DFT results

r²SCAN+rVV10 run on orthorhombic In3P2SI (Pmn2_1, orthorhombic) finished: mean electron effective mass = 0.17 electron masses
r²SCAN run on orthorhombic Ga3BO6 (Pnma, orthorhombic) finished: mean electron effective mass = 0.34 electron masses
r²SCAN run on orthorhombic ZrCuAgS3 (Pmma, orthorhombic) finished: mean electron effective mass = 0.46 electron masses
r²SCAN+rVV10 run on needle-like SrHfSe3 (Pnma) finished: mean electron effective mass = 0.51 electron masses
r²SCAN run on tetragonal InCuGe2P4 (I-4, tetragonal) finished: mean electron effective mass = 0.25 electron masses
r²SCAN+rVV10 run on orthorhombic calcium hafnium sulfide (Cmcm, orthorhombic) finished: mean electron effective mass = 0.42 electron masses
r²SCAN+rVV10 run on monoclinic RhPoBr (C2/m, monoclinic) finished: mean electron effective mass = 0.38 electron masses
r²SCAN run on tetragonal ZnHgGeS4 (I-4, tetragonal) finished: mean electron effective mass = 0.25 electron masses
r²SCAN run on Cd2ScAsO6 (R-3) finished: mean electron effective mass = 0.32 electron masses
r²SCAN+D4 run on AgHgSBr (Pmma) finished: mean electron effective mass = 0.34 electron masses
r²SCAN+rVV10 run on Na4CuAgAs2 (Pmma) finished: mean electron effective mass = 0.31 electron masses
r²SCAN run on tetragonal BeNaP (P4/nmm, tetragonal) finished: mean electron effective mass = 0.47 electron masses
r²SCAN+rVV10 run on monoclinic YLiI4 (P2/m, monoclinic) finished: mean electron effective mass = 0.82 electron masses
r²SCAN run on LuAsO4 (I41/a) finished: mean electron effective mass = 0.44 electron masses
r²SCAN run on GaSi3P (Pmn21) finished: mean electron effective mass = 0.34 electron masses
r²SCAN+rVV10 run on Mg2MnAs2 (P-3m1) finished: mean electron effective mass = 0.55 electron masses